* rhombohedral Al1 As1 Se1 Zn1 [R3m]: r²SCAN band centre from the valence band top (filled shells, As 4p) -2.20 eV, electrons per atom (filled shells, Se 4p) 5.0, band centre from the valence band top (filled shells, Se 4p) -2.93 eV
* monoclinic C2H5Cl [P2_1/c]: r2SCAN+rVV10 theoretical band gap 6.01 eV